{"compound": "the gas-phase oxygen transfer Rh(hfac)(CO)2 + N2O → RhO(hfac)(CO)2 + N2", "system": "hfac: hexafluoroacetylacetonate", "method": "ωB97X-D3(BJ)", "Hirshfeld partial charge on the Rh atom of the first reactant [e]": 0.25, "d(N–O) of the reacting bond in the second reactant [Å]": 1.18, "Mayer bond order in reactant 2 of the N–O bond involved in the reaction": 1.74, "Hirshfeld stockholder charge on the N atom where the second reactant reacts [e]": 0.22}